Q: What does r²SCAN+rVV10 give for C12H12ClNO3 [P-1]?
A: The computed energy band gap is 2.73 eV.

Task: estimate the r2SCAN result for Mn2CaSi2 [I4/mmm].
Answer: density of states at the Fermi energy 0.33 per eV per atom

Q: What does HSE06 give for C22H38N2O6S2 [P-1]?
A: The computed smallest direct band-gap energy Eg,dir is 4.10 eV and the computed band-gap energy (incl. SOC) is 4.04 eV.

Task: estimate the r²SCAN+U result for AlMnF5 [Immm].
Answer: crystallographic density Dx 3.44 g cm⁻³
When AlMnF5 (Ama2) is measured, the density is 3.52 g/cm³ (pycnometry).

Task: estimate the r2SCAN result for Ca2MgRh3 [P63/mmc].
Answer: ε2^inter(3 eV) 13 and ε2^inter(5 eV) 4.8

Q: What does r2SCAN give for SnRbF5 [C2/c]?
A: The occupation n_2p per F atom is 5.6 and the occupied F 2p band center relative to the valence band maximum is -1.23 eV.

Task: estimate the r2SCAN result for GaZn3Cu3 [Cmmm].
Answer: color coordinate L* 85, a* (CIELAB colour) 3, CIELAB yellow-blue coordinate b* 11 and CIELAB chroma C* 11

Q: What does r²SCAN+rVV10 give for TlReCl6 [R-3]?
A: The computed band gap of the insulating spin channel is 2.11 eV.

Task: estimate the r2SCAN result for Rh2WMg [P4/mmm].
Answer: color coordinate L* 81, a* (CIELAB colour) 1, CIELAB yellow-blue coordinate b* 1 and CIELAB chroma C* 2

Task: estimate the r2SCAN result for IrCo3 [P-6m2].
Answer: product of resistivity and electron mean free path along the least favourable axis 7.73 ×10⁻¹⁶ Ω m² and spin polarisation of the current 41 %

Q: What does r2SCAN give for AlGa4Au3Y2 [P-4m2]?
A: The average volume of yttrium atoms by Bader partitioning is 16.3 Å3, the average volume of gold atoms by Bader partitioning is 26.2 Å3, the average volume of gallium atoms by Bader partitioning is 17.5 Å3 and the average volume of aluminum atoms by Bader partitioning is 10.6 Å3.

Q: What does r²SCAN+rVV10 give for NdTe2 [P4/nmm]?
A: The volume-normalised absorption cross-section of a small spherical particle in water over 400–700 nm is 11 μm²/μm³ and the volume-normalised absorption cross-section of a small spherical particle in water over 700–1350 nm is 12 μm²/μm³.

Task: estimate the r2SCAN result for AlNaSeS [Cc].
Answer: occupation n_3p per Al atom 1.6, occupation n_4p per Se atom 4.9, occupied Se 4p band center relative to the valence band maximum -1.29 eV, occupation n_3p per S atom 4.9 and occupied S 3p band center relative to the valence band maximum -1.80 eV

Q: What does r2SCAN give for Sn5IrBa [P4/mmm]?
A: The volume-normalised absorption cross-section of a small spherical particle in water over 400–700 nm is 12 μm²/μm³ and the volume-normalised absorption cross-section of a small spherical particle in water over 700–1350 nm is 4.4 μm²/μm³.

Task: estimate the r2SCAN result for Ca2Ir2ZnGe3 [Cm].
Answer: real dielectric function ε1(633 nm) -4.5 and imaginary part of the dielectric function at 633 nm 14

Task: estimate the r²SCAN with spin–orbit coupling result for Co6Ti2C [Fm-3m].
Answer: μ_orb of Ti (spins ∥ a) -0.006 μB and μ_orb of Co (spins ∥ a) 0.012 μB

Task: estimate the r2SCAN result for MoCo2Ru [P4/mmm].
Answer: elastic shear modulus 132 GPa, Young's modulus 330 GPa, Poisson's ratio σ 0.25, crystallographic density Dx 10.4 g cm⁻³, bulk modulus (K) 220 GPa and universal elastic anisotropy index 0.60

Task: estimate the r²SCAN+rVV10 result for Ru2NiLa6Cl3 [C2/m].
Answer: reflectance dip wavelength 490 nm and minimum reflectance of the dip 36 %

Q: What does r²SCAN+U give for CsPuP2O8 [P-3]?
A: The average volume of cesium atoms by Bader partitioning is 37.8 Å3, the average volume of plutonium atoms by Bader partitioning is 14.9 Å3, the average volume of phosphorus atoms by Bader partitioning is 3.0 Å3 and the average volume of oxygen atoms by Bader partitioning is 17.4 Å3.

Q: What does r2SCAN give for ZnAu6Y2 [P-3m1]?
A: The average volume per atom is 20.0 Å^3/atom.

Task: estimate the r2SCAN result for Rh6ZrSi4 [P-6m2].
Answer: heat of formation -0.97 eV atom⁻¹

Q: What does r²SCAN+U give for TaZr2MnO8 [C2/m]?
A: The C44 is 114 GPa, the C55 is 82.3 GPa, the C66 is 42.9 GPa, the C15 is 23.9 GPa, the C25 is -7.5 GPa and the C35 is 8.7 GPa.

Task: estimate the r²SCAN+U result for Rh3FeZn2O8 [R-3m].
Answer: net magnetic moment μ 0.00 μB/atom

Q: What does r²SCAN+rVV10 give for VS2 [Fmm2]?
A: The mh* along b is 0.74 mₑ, the hole eff. mass (a direction) is 1.4 mₑ and the hole effective mass along [001] is 2.1 mₑ.

Q: What does r2SCAN give for HfAs8O18 [C2/c]?
A: The occupation n_2p per O atom is 4.9 and the occupied O 2p band center relative to the valence band maximum is -3.04 eV.

Task: estimate the r2SCAN result for Zn5Rh6Mg [Immm].
Answer: nearest-neighbour Rh–Zn distance 2.57 Å and nearest-neighbour Mg–Rh distance 2.63 Å

Task: estimate the r²SCAN+rVV10 result for PtRu2N10H30Cl10 [C2/m].
Answer: EFG tensor eigenvalue Vzz for Ru -23.0 ×10²¹ V/m², EFG asymmetry (Ru) 0.33, modulus of the ruthenium nuclear quadrupole coupling e²Qq/h 256 MHz and maximum ruthenium nuclear quadrupole resonance (NQR) frequency 75.0 MHz

Task: estimate the r2SCAN result for Au4Ba2Ge3As [P-4m2].
Answer: density of states at the Fermi energy 0.44 per eV per atom

Q: What does r²SCAN+rVV10 give for EuCa3Br8 [R-3m]?
A: The average partial charge on calcium by Bader partitioning is 1.57 e, the average partial charge on europium by Bader partitioning is 1.51 e and the average partial charge on bromine by Bader partitioning is -0.78 e.

Q: What does r2SCAN give for NbTi6Sb [Amm2]?
A: The orbital-resolved DOS at EF for Ti 3d (eV⁻¹ per Ti atom) is 0.79, the orbital-resolved DOS at EF for Nb 4d (eV⁻¹ per Nb atom) is 0.65, the orbital-resolved DOS at EF for Sb 5s (eV⁻¹ per Sb atom) is 0.023 and the orbital-resolved DOS at EF for Sb 5p (eV⁻¹ per Sb atom) is 0.086.

Q: What does r2SCAN give for Ru3U2Si5 [C2/c]?
A: The electronic density of states N(EF) with SO coupling is 0.60 per eV per atom.

Q: What does r2SCAN give for CoAl3 [C2/m]?
A: The product of resistivity and electron mean free path along the least favourable axis is 64.0 ×10⁻¹⁶ Ω m².